Compound; System; Method; Remark; Result
bare tetragonal SrTiO3(001), TiO2-ended; ordered monolayer of the thiol C10H5F17S (R-SH → RS* + H*, R = 1H,1H,2H,2H-perfluorodecyl, H* on a surface anion), 2.2 molecules per square nanometre, with 2 in the computational cell; optB88-vdW on rev-vdW-DF2 geometries; "this kind of calculation missed its lab check; such changes were mostly too negative"; change in work function on coating (the step in the vacuum level, with no band bending) 0.61 eV
bare (110) surface of NiAl; ordered monolayer of the alkyne C14H26 (R-C≡CH → RCC* + ½ H2, R = dodecyl), 3.46 molecules per square nanometre, with 2 in the computational cell; optB88-vdW on rev-vdW-DF2 geometries; "this kind of calculation missed its lab check; such changes were mostly too negative; noisy by about 0.05 eV"; change in work function on coating -1.34 eV
pristine (111) facet of Au; ordered monolayer of the sulfonic acid C10H5F17O3S (R-SO3H → RSO3* + ½ H2, R = 1H,1H,2H,2H-perfluorodecyl), 2.29 molecules per square nanometre, with 1 in the computational cell; BEEF-vdW on rev-vdW-DF2 geometries; "this kind of calculation missed its lab check; such changes were mostly too negative; without the herringbone reconstruction"; change in work function on coating -0.27 eV
H/Si(111) (1 ML, on-top sites); ordered monolayer of the alkene C8H7F9 (Si-H* + R-CH=CH2 → Si-CH2CH2R*, R = 1H,1H,2H,2H-perfluorohexyl), 2.61 molecules per square nanometre, with 1 in the computational cell; optB88-vdW on rev-vdW-DF2 geometries; "this kind of calculation missed its lab check; such changes were mostly too negative"; change in work function on coating (the step in the vacuum level, with no band bending) 0.00 eV
pristine (111) facet of Pt; ordered monolayer of the carboxylic acid C12H24O2 (R-COOH → RCOO* + ½ H2, R = undecyl), 3.75 molecules per square nanometre, with 1 in the computational cell; r2SCAN+rVV10 on rev-vdW-DF2 geometries; "this kind of calculation missed its lab check; such changes were mostly too negative"; change in work function on coating -1.90 eV
bare monoclinic ZrO2(001); ordered monolayer of the thiol C4H10S (R-SH → RS* + H*, R = butyl, H* on a surface anion), 3.73 molecules per nm², 1 per cell; r2SCAN+rVV10 on rev-vdW-DF2 geometries; "this kind of calculation missed its lab check; such changes were mostly too negative; the surface may rebuild to a lower form"; change in work function on coating (the step in the vacuum level, with no band bending) -0.38 eV
bare Rh(111); ordered monolayer of the thiol C6H6S (R-SH → RS* + ½ H2, R = phenyl), 4.6 molecules per nm², 2 per cell; r2SCAN+rVV10 on rev-vdW-DF2 geometries; "this kind of calculation missed its lab check; such changes were mostly too negative"; change in work function on coating -2.22 eV
bare Ru(0001); ordered monolayer of the carboxylic acid C7HF5O2 (R-COOH → RCOO* + ½ H2, R = pentafluorophenyl), 2.65 molecules per nm², 1 per cell; BEEF-vdW on rev-vdW-DF2 geometries; "this kind of calculation missed its lab check; such changes were mostly too negative"; change in work function on coating 0.08 eV
4H-polytype SiC(0001) with every topmost Si atom bearing one OH; ordered monolayer of the aminosilane C15H33NSi (O-H* + R-SiMe2(NMe2) → O-SiMe2R* + HNMe2, R = undec-10-enyl), 2.44 molecules per square nanometre, with 1 in the computational cell; optB88-vdW on rev-vdW-DF2 geometries; "this kind of calculation missed its lab check; on the hexagonally stacked one of this polytype's two terraces; such changes were mostly too negative; the uncoated slab has two close forms, which differ in work function"; change in work function on coating (the step in the vacuum level, with no band bending) -0.01 eV
bare (10-10) surface of GaN; ordered monolayer of C6H6O (R-OH → RO* + H*, R = phenyl, H* on a surface anion), 4.06 molecules per square nanometre, with 2 in the computational cell; BEEF-vdW on rev-vdW-DF2 geometries; "this kind of calculation missed its lab check; such changes were mostly too negative"; change in work function on coating (the step in the vacuum level, with no band bending) -0.27 eV
pristine (110) surface of rutile TiO2; ordered monolayer of the thiol C6HF5S (R-SH → RS* + H*, R = pentafluorophenyl, H* on a surface anion), 2.09 molecules per square nanometre, with 2 in the computational cell; r2SCAN+rVV10 on rev-vdW-DF2 geometries; "this kind of calculation missed its lab check; sensitive to the slab's thickness; such changes were mostly too negative"; change in work function on coating (the step in the vacuum level, with no band bending) 0.05 eV
pristine (0001) facet of Ti; ordered monolayer of the carboxylic acid C9H18O2 (R-COOH → RCOO* + ½ H2, R = octyl), 3.85 molecules per square nanometre, with 2 in the computational cell; r2SCAN+rVV10 on rev-vdW-DF2 geometries; "this kind of calculation missed its lab check; r2SCAN+rVV10's magnetism here may be an artefact; such changes were mostly too negative; a carboxylate has bent over, and binds through its carbon too; without spin, though the layer may be magnetic"; change in work function on coating -1.78 eV
bare ZnO(10-10) in the wurtzite structure; ordered monolayer of the phosphonic acid C6H2F5O3P (R-PO(OH)2 → RPO3H* + H*, R = pentafluorophenyl, H* on a surface anion), 2.39 molecules per square nanometre, with 2 in the computational cell; optB88-vdW on rev-vdW-DF2 geometries; "this kind of calculation missed its lab check; such changes were mostly too negative; protons moved, so the layer isn't quite the equation's product"; change in work function on coating (the step in the vacuum level, with no band bending) 0.95 eV
pristine (0001) facet of Re; ordered monolayer of the phosphonic acid C6H7O3P (R-PO(OH)2 → RPO3H* + ½ H2, R = phenyl), 5.08 molecules per square nanometre, with 2 in the computational cell; rev-vdW-DF2; "this kind of calculation missed its lab check; such changes were mostly too negative"; change in work function on coating -2.76 eV
bare hexagonal La2O3(0001); ordered monolayer of the carboxylic acid C5H10O2 (R-COOH → RCOO* + H*, R = butyl, H* on a surface anion), 3.74 molecules per square nanometre, with 2 in the computational cell; rev-vdW-DF2; "this kind of calculation missed its lab check; such changes were mostly too negative; includes a rearrangement of the surface"; change in work function on coating (the step in the vacuum level, with no band bending) -0.94 eV
pristine (110) facet of Cu; ordered monolayer of the carboxylic acid C5H10O2 (R-COOH → RCOO* + ½ H2, R = butyl), 5.58 molecules per square nanometre, with 1 in the computational cell; r2SCAN+rVV10 on rev-vdW-DF2 geometries; "this kind of calculation missed its lab check; such changes were mostly too negative; a thicker slab binds a little more weakly"; change in work function on coating -0.11 eV